DFT results

Compound, Space group, Case, Theory, Remark, Result
short-circuited Au(110)/Hf0.5Zr0.5O2(001)/Au(110) capacitor with a polar Pca2_1 film, -, "8 cation layers, ordered cation arrangement, fcc gold pseudomorphic to the film, single ferroelectric domain, abrupt junctions, P relative to centrosymmetric cubic fluorite", RPBE on r2SCAN+rVV10 geometries, the same calculation in HSE06 missed its lab check; the electrode is strained by up to 6.0%; an electrode reconstructed, electron SBH at the interface on the tail side of the polarization vector 2.76 eV; electron SBH at the interface on the head side of the polarization vector 2.82 eV; hole SBH at the interface on the tail side of the polarization vector 1.46 eV; p-type SBH (polarization into the interface) 1.40 eV
4H-silicon carbide, P6_3mc, "carbon vacancy defect complexed with a substitutional vanadium impurity at the silicon site, C(h) and Si(h) sites, M = 1 μB (q = 0) and 0 μB (q = -1)", HISS, the spin is unsure; such values missed their lab check, "vertical PL energy, conduction band electron captured by the defect at q = 0 0.99 eV; vertical defect-to-conduction-band transition energy, initial charge -1 2.16 eV; vertical emission energy for radiative capture of a hole by the defect in charge state -1 1.53 eV; vertical optical ionization energy, hole to the valence band, initial charge state 0 2.70 eV"
amorphous indium gallium zinc oxide with an atomic ratio of In:Ga:Zn = 2:3:1, -, "In atom (bonded to 5 O; 3.53 Å from the defect) at an O vacancy holding two H (charge +2; as one H on metal and a hydroxyl; the missing O was bonded to 2 In and 1 Ga; nearest metals Ga at 1.8 Å, In at 2.1 Å, In at 2.5 Å, Ga at 2.9 Å and Zn at 3.1 Å)", LAK on r2SCAN geometries, "such values missed their lab check, which had only other elements; a learned potential made the glass", ¹¹⁵In quadrupolar coupling constant C_Q 306 MHz
reaction CoCp(CO)2* → Co(cyclo[CCHCHCHCH])(CO)2* + H* on Co/Si-terminated CoSi(100) precovered with 14.1 Si per nm², -, in-plane cell area 1.56 nm², harmonic transition-state theory on optB88-vdW//rev-vdW-DF2, "the same calculation in rev-vdW-DF2 missed its lab check on clean surfaces' barriers; the barrier may be too high, as the path starts above the reactants' lowest state; the surface itself rearranges; may be too fast, as any rise to the separated fragments isn't counted", reactive sticking coefficient at 300 °C (log10) -4.3
the gas-phase ligand exchange Si(CH3)(OCH3)3 + Al(CH3)3 → Si(CH3)2(OCH3)2 + Al(CH3O)(CH3)2, -, -, ωB97X-D3(BJ), -, length of the newly formed Si–C bond in the first product 1.86 Å; first-product Mayer bond order for the newly created Si–C bond 1.15; Si Hirshfeld charge (first product) 0.47 e; newly formed Al–O bond distance in product 2 1.70 Å; MBO of the newly formed Al–O bond in product 2 1.14; q_Hirshfeld(Al) in product 2 0.62 e
amorphous In-Zn oxide (In:Zn = 2:1), -, "O atom (bonded to 4 In; 2.98 Å from the defect) at an O vacancy (charge +2; the missing O was bonded to 3 In and 1 Zn; nearest metals In at 2.3 Å, In at 2.3 Å, In at 2.6 Å, Zn at 2.7 Å and In at 3.3 Å)", LAK on r2SCAN geometries, "such values missed their lab check; a learned potential made the glass; includes a lasting rearrangement of the glass; the sign means little, as η is near 1", C_Q(¹⁷O) -1.11 MHz
orthorhombic lead zirconate, Pbam, substitutional strontium impurity at the zirconium site (SrZr), DD-RSH-CAM, -, "nearest-neighbour Sr–O distance, charge state 0 2.35 Å; displacement of Sr from the lattice site in charge state 0 0.26 Å; nearest-neighbour Sr–O distance, charge state -2 2.30 Å; displacement of Sr from the lattice site in charge state -2 0.18 Å"
gallium nitride, -, "substitutional sulfur impurity at the nitrogen site complexed with a substitutional fluorine impurity at the nitrogen site (SN–FN), charge +1, atom: Ga with 2 N at 1.96 Å, 1 S at 2.38 Å, 1 F at 2.41 Å and 1 Ga at 2.49 Å, 2.4 Å from the defect", PBEsol ΔSCF on r2SCAN geometries, "such values missed their lab check, which had only other elements", Ga 2p core-level shift (CLS) referenced to the ideal bulk crystal 0.17 eV